Computed values

Compound, Case, Theory, Remark, Mean Born effective charge of Zr [e], Mean Born effective charge of O [e], Mean Born effective charge of Cl [e], Mean Born effective charge of N [e]
anion-substituted t-phase ZrO2 (P42/nmc) with 3.12% N and 3.12% Cl on anion sites, "supercell of Zr32O60N2Cl2, σij = 0 for all components", r²SCAN+rVV10, "the tetragonal cell is distorted, and is tetragonal only on average", 5.38, -2.71, -1.23, -3.35